Simulation summary

Compound	Symmetry	Theory	Average Mn-site bond length (7 nearest neighbors) [angstrom]
MnCoB$_{2}$	P2$_{1}$/m	PBE	2.154